Simulation summary

| crystal | symmetry | case | theory | result |
|---|---|---|---|---|
| ordered Sn0.5Ge0.5 | F-43m, No. 216 | (110) surface, film thickness: 10.8 Å, termination: H | PBE+D3(BJ) | valence band maximum below the vacuum level 4.4 eV |
| TaTiSi2 | - | thin (010)-oriented layer, with a thickness of about 10 Å, orientation given in the ordered crystal's own axes | DFT (LDA) | density of states at the Fermi level 0.549 states/eV per atom |
| ordered In0.5Al0.5N | I-42d, No. 122 | (110) surface, 8.2 Å thick | DFT (LDA) | valence band maximum below the vacuum level 5.5 eV |
| HfZrO4 | Pmmn | neutral O vacancy (site 3 of 4), 48-atom cell, from the pure elements | MACE-MPA-0+D3(BJ) (machine-learned potential) | formation energy E_f 4.2 eV |